Computed values

Crystal	Symmetry	Case	Functional	Remark	Result
vacancy-ordered double perovskite Rb$_2$TeCl$_6$	Fm-3m	(111) facet, 12.2 Å thin film	PBE	-	electron affinity 3.54 eV
Tl2VCS	P-6m2	-	r²SCAN	-	net magnetic moment 0.21 μB per atom
TaNbSb2	Imm2	(100) surface, 9.2 Å film	MS2	-	work function 4.60 eV
MnFeGe$_4$	I422	(100) facet, 8.9 Å thin film	MACE-MPA-0 (machine-learned potential)	-	surface energy 1.12 J/m²
4H-Ge	P63/mmc	neutral Ge vacancy (site 1 of 2), 32-atom cell	PBEsol	-	mean outward shift of the defect site's first shell of neighbours -0.316 Å; largest shift of a host atom 0.489 Å
TiNbC$_2$	R-3m	Ti$_{\mathrm{Nb}}^{×}$ center, 28 atoms per supercell, pure elements as reference	r²SCAN	-	formation energy -0.72 eV
lautite (CuAsS)	-	(010) facet, 7.7 Å thin film	r²SCAN	doubtful: it includes the strain energy of another functional's geometry	surface energy 0.49 J/m²
ordered Cd$_{0.5}$Zn$_{0.5}$S	P3m1	(11-20) facet, 5.9 Å thin film	WC	-	surface energy 0.48 J/m²
C15 NbCr$_2$	-	Mo$_{\mathrm{Cr}}$ center, substitution level 1/16	LDA	doubtful: it includes the strain energy of another functional's geometry	substitution energy 0.34 eV
Au$_2$InSb	P2$_1$/m	(010) facet, 8.6 Å thin film	PBE	-	surface energy 0.28 J/m²
pyrite FeS$_2$	Pa-3	(001) facet, 8.0 Å thin film	PBEsol	doubtful	ionization potential 4.94 eV
Cr2VO4	Fd-3m	-	PBEsol	-	formation energy -1.87 eV per atom
SnGeSe4	-	sheet	PBEsol	-	electron affinity 5.51 eV
SnSi$_2$Ge$_3$	P3m1	-	r²SCAN	-	formation energy 0.08 eV per atom
ordered SnS$_{1.5}$Se$_{0.5}$	-	sheet	HSE03	-	calculated widest gap near the Fermi level 1.538 eV; calculated gap between filled and empty levels 1.538 eV
In2SeS	-	Sb substituting for Se in a sheet, 11.1% Sb	HSE06	doubtful: the k-mesh, or the interpolation on it, may be too coarse	calculated widest gap near the Fermi level 1.460 eV
TiPtPd$_2$Si$_4$	Pm	Pd$_{\mathrm{Ti}}^{×}$ center, 32-atom supercell	PBE	-	density of states within about 0.4 eV of the Fermi level 0.372 states/eV per atom
Ni	Fm-3m	neutral N interstitial, 27-atom cell	PBE	-	density of states within about 0.4 eV of the Fermi level 1.517 states/eV per atom; spin polarisation near the Fermi level -57.60 %; net spin moment of the cell 13.79 μB; largest spin moment on one atom 0.666 μB
CoNiF4	Cmmm	(010) surface, 6.7 Å film	PBE	-	electron affinity 5.96 eV
TiAl$_4$	Immm	-	PBE	-	calculated band gap 0.00 eV
Y$_2$In$_2$AlN$_5$	Imm2	-	PBE	-	mean electron effective mass 0.19 electron masses
KFe2As2	I4/mmm	(101) surface, 3.6 Å film	PBEsol	doubtful: it includes the strain energy of another functional's geometry	surface energy 1.03 J/m²
Be$_2$CdZnTeSe$_3$	Cm	-	PBEsol	-	hole mass (harmonic mean over directions) 0.285 m_e; shear modulus (Hill average) 31.05 GPa; Young's modulus (Hill average) 79.96 GPa; highest zone-centre vibration of the computed cell 507.1 cm⁻¹; energy of mixing from Be2CdZnTe4 and Be2CdZnSe4 in the Cm structure 1.405 meV/atom
Mo$_4$SSe$_4$Te$_3$	Pm	-	rev-vdW-DF2	-	mean electron effective mass 0.59 electron masses